w-GaN:Gd with Gd at 41.7% of cation sites, zero external stress, random alloy modelled by one Ga28Gd20N48 SQS
functional: r2SCAN+rVV10
remark: not checked against measurements
k_t²: 9.5 %

dissociation of BiBr2 into BiBr and Br in the gas phase
functional: r2SCAN-D4//ωB97X-D3(BJ)
remark: not checked against measurements
bond dissociation energy at 0 K: 2.36 eV

4H-CSi, defect pair of a nitrogen atom occupying a carbon lattice site and a silicon vacancy defect, 4H polytype, charge 0, spin 3/2, on the hexagonal site of C and the quasi-cubic site of Si, about Cs symmetry, nucleus: N with 3 Si at 1.78 Å, part of the defect, 3.47 Å from the atom with the most spin
functional: HSE
remark: a state with opposed spins is lower; not HSE06's ground state
smallest-magnitude principal value of the ¹⁴N hyperfine tensor: 1.27 MHz
nitrogen-14 hyperfine interaction tensor eigenvalue with the middle absolute value: 1.28 MHz
principal ¹⁴N hyperfine coupling constant of largest magnitude: 3.58 MHz
core polarisation term of the ¹⁴N isotropic HFCC: -0.73 MHz

low-density a-InGaZnO4 model with ρ = 4.75 g·cm⁻³, Zn atom (bonded to 4 O at 1.89 to 2.14 Å), pristine structure from quench run 8
functional: r²SCAN
remark: such values missed their lab check; a learned potential made the glass
zinc-67 quadrupolar coupling C_Q: 30.3 MHz
electric field gradient asymmetry parameter: 0.82

CHCH2CCCH adsorbed on the Rh(211) surface
functional: RPBE//rev-vdW-DF2
remark: the same calculation in rev-vdW-DF2 missed its lab check
formation energy relative to CH4(g) and H2(g): 6.73 eV

an adlayer of atomic O on Co(0001), 0.85 nm² cell
functional: optB88-vdW//rev-vdW-DF2
remark: not checked against measurements
adlayer formation energy per adsorbate at 15.3/nm², with gas-phase O2 as the reference state: -2.04 eV
adlayer formation energy per adsorbate at 16.5/nm², with gas-phase O2 as the reference state: -1.97 eV
adlayer formation energy per adsorbate at 18.8/nm², with gas-phase O2 as the reference state: -1.81 eV

SiH3F adsorbed on the Mo(321) surface
functional: optB88-vdW//rev-vdW-DF2
remark: the same calculation in rev-vdW-DF2 missed its lab check on binding energies; some starts fell apart, so it may be short-lived
ΔG of adsorption at 200 °C and a pressure of 10 Pa, harmonic adsorbate model: -0.94 eV
ΔG of adsorption at 300 °C and a pressure of 10 Pa, harmonic adsorbate model: -0.69 eV
ΔG of adsorption at 400 °C and a pressure of 10 Pa, harmonic adsorbate model: -0.44 eV

a-SiO2 (4.1 OH/nm²), reaction [C4H12NSi]* + Ru(C6H6)(chd) → [C4H12NSi]Ru(C6H6)* + chd (Ru(C6H6)(chd) = (benzene)(1,3-cyclohexadiene)ruthenium) at a full inhibitor layer of bis(dimethylamino)dimethylsilane (bound by SiMe2(NMe2)2 + H* → SiC4H12N* + C2H7N; 2.1 per nm²), 1.45 nm² supercell
functional: ωB97M-V//r2SCAN+rVV10
remark: not checked against measurements; one patch of a glass that a learned potential made; the separated products may be too high; the slab has a lower form
reaction energy between isolated reactants and isolated products: 2.24 eV

gas-phase dissociation Zr(NMe2)(OH)2 → Zr(OH)2 + NMe2
functional: PBE0-D3(BJ)//ωB97X-D3(BJ)
remark: not checked against measurements; a ground state's spin is unsure
bond dissociation energy at 0 K: 3.93 eV

diamond-cubic Ge (Fd-3m, cubic), tellurium at a substitutional site
functional: DD-RSH-CAM
remark: this method missed its lab check
most positive stable charge state: 2 e
lowest stable defect charge state: 0.00 e

amorphous Al2O3 with 7.2 OH per nm², reaction O-H* + MoOCl4 → O-MoOCl3* + HCl at a full inhibitor layer of acetylacetone (enol) (bound by Hacac + OH* → C5H7O2* + H2O; 3.6 per nm²), 1.11 nm² cell, gas at 10 Pa
functional: transition-state theory on optB88-vdW//r2SCAN+rVV10
remark: not checked against measurements; a product has no bond to the surface, and might desorb; from a constrained structure, not a true saddle; one patch of a glass that a learned potential made; the slab has a lower form; with estimated vibrations
log kb (base 10, backward reaction, s⁻¹) at 400 °C: 11.0

gaseous InOF, name: fluorooxoindium
functional: CCSD(T)//ωB97X-D3(BJ)
remark: not checked against measurements
vertical ionization potential: 10.20 eV
adiabatic ionization energy: 9.97 eV
vertical EA: 1.09 eV
adiabatic EA: 1.96 eV
vertical detachment energy (VDE) of the anion: 3.16 eV

Ga2LiRu (Fm-3m, cubic), r2SCAN-relaxed structure
functional: GGA-PBEsol
⟨vF⟩: 7.71 ×10⁵ m/s

gas-phase reaction SiPh4 → SiPh3 + Ph
functional: ωB97M-V//PBE0-D3(BJ)
remark: not checked against measurements
bond dissociation enthalpy (BDE) at 298 K: 431.0 kJ/mol
reaction free energy at 298 K and 1 bar: 370 kJ/mol
reaction free energy at 500 K and 1 bar: 326 kJ/mol
reaction free energy at 700 K and 1 bar: 283 kJ/mol

one Ta atom filling a single Ti vacancy 4.7 Å beneath the Si-terminated (111) facet of TiSi2 (C54), cell edges a₀ < b₀ < c₀
functional: rev-vdW-DF2
remark: the clean surface is partly reconstructed
h_Ta above the clean-surface top atomic plane: -4.69 Å
Ta offset from the lattice site: 0.01 Å
Ta–Si nearest-neighbour distance: 2.58 Å
Bader charge of the tantalum atom: 0.74 e
maximum host-atom displacement: 0.05 Å

decomposition of surface-bound N2H4 to surface-bound NH2NH and H on Ru(0001) with 9.8 coadsorbed NH per nm², surface cell area 1.02 nm²
functional: rev-vdW-DF2
remark: the layer rearranges into a higher form than its reference, and a lower one may exist
r(N···H) of the scissile bond in the transition structure: 1.57 Å
transition-state imaginary-mode wavenumber with immobile slab atoms, sign dropped: 1072 cm⁻¹
Bader charge on the adsorbate in the transition state (net): -0.32 e
change in forward activation energy on including zero-point energy: -0.26 eV